Compound; Symmetry; Functional; Remark; ΔHf [eV per atom]
ordered Sc0.25Ga0.5Al0.25N; Pm, monoclinic; PET-OMAD-S+D3(BJ) (machine-learned potential); -; -1.14
Au2CNa4S; Amm2, orthorhombic; GGA-PBEsol; -; -0.10
β-MgPd3; Pm-3m, cubic; GGA-PBE; -; -0.47
AlO6Pb2Ta; Fm-3m, cubic; r²SCAN; -; -2.47
Au2PdSbSn2; P-4m2, tetragonal; GGA-PBE; -; -0.06
Cu3Mn; Cmmm, orthorhombic; SevenNet-0 (machine-learned potential); not the ground state; 0.15
Nb2NiPtSi2; P21/m, monoclinic; SevenNet-l3i5 (machine-learned potential); -; -0.79
MoS8Sn3; P-6m2, hexagonal; DFT-LDA; doubtful: it includes the strain energy of another functional's geometry; -0.42
Si2TaZr; Pmc21, orthorhombic; PET-OMat-S (machine-learned potential); -; -0.68
Zn2Hg4S3Te3; P3m1; PET-MAD-S 1.6 (machine-learned potential); -; -0.34
Ge2Si4Ta2W; C2, monoclinic; r²SCAN; doubtful: it includes the strain energy of another functional's geometry; -0.24
FePd; P-6m2, hexagonal; PET-OMat-S (machine-learned potential); -; 0.00